Simulation summary

AM05 gives the neutral V_Au defect (next to 8 Au, 2 Mg and 2 Zr) in MgZrAu6 [C2/m] (32-atom simulation cell, with respect to the elemental phases) (remark: doubtful: it includes the strain energy of another functional's geometry) a formation energy E_f of 1.4 eV.
optB88-vdW predicts that a neutral S vacancy in a sheet of TaSSe (36-atom cell, from the pure elements) (remark: doubtful: it includes the strain energy of another functional's geometry) has a formation energy E_f of 2.5 eV.